Formula & Space group & System & Functional & Remark & Surface energy [J/m2] \\
\hline
PtPd2Au & C2/m & (11-20) surface, 6.9 Å film & DFT-HSE06 & doubtful: it includes the strain energy of another functional's geometry & 1.46 \\
tetragonal W$_3$Si$_4$ & I4/mmm & (1 0 0) surface, 7.9 Å film & DFT-PBEsol & - & 3.16 \\
RbIF & I4/mmm & (001) surface, 10.3 Å film & r2SCAN+SOC & - & 0.90 \\
CaYRh2 & P4/mmm & (110) surface, 7.1 Å film & DFT-HSE06 & doubtful: it includes the strain energy of another functional's geometry & 1.27 \\
tetragonal AlCu$_4$ & I4/m & (1 1 0) surface, 12.2 Å film & DFT-r2SCAN & - & 1.94 \\
FeCo3Ni4 & R3m & (11-20) surface, 6.1 Å film & PET-OMat-S (machine-learned potential) & - & 2.42 \\
tetragonal Pd$_2$Y$_3$ & P4/mbm & (1 0 0) surface, 15.4 Å film & MS-PBEl & doubtful: it includes the strain energy of another functional's geometry & 1.19 \\
triclinic NaSO$_4$ & P$\bar{1}$ & (0 0 1) surface, 17.3 Å film & r2SCAN+D3(BJ) & - & 0.37 \\
orthorhombic Al$_3$CuRu$_2$ & Cmmm & (0 1 0) surface, 12.5 Å film & DFT (LDA) & doubtful: it includes the strain energy of another functional's geometry & 2.32 \\
SrLaSi3 & Cmcm & (001) surface, 14.1 Å film & DFT-r2SCAN & - & 0.65 \\
rhombohedral GaHgSbTe & R3m & (11$\bar{2}$0) surface, 6.6 Å film & DFT-r2SCAN & - & 0.32 \\
TiTaNiAu & P4mm & (110) surface, 9.0 Å film & HISS & doubtful: it includes the strain energy of another functional's geometry & 2.30 \\